| formula | symmetry | method | r2SCAN+U full-QHA orientation-averaged linear expansion coefficient α_L(300 K) [×10⁻⁶ K⁻¹] | fraction of the positive contribution to thermal expansion canceled by modes with negative Grüneisen parameters at 300 K (r2SCAN+U) [%] | experimental value |
|---|---|---|---|---|---|
| MoMg₂O₄ | #61 | r2SCAN+U | 5.6 | 4 | - |
| MoGd₂O₆ | #15 | r2SCAN+U | 10.2 | 0.00 | - |
| MnAl2O4 spinel | Fd-3m | r2SCAN+U | 5.8 | 4 | linear thermal expansion coefficient 7.9 10⁻⁶/K (spinel, listed for 800 °C) |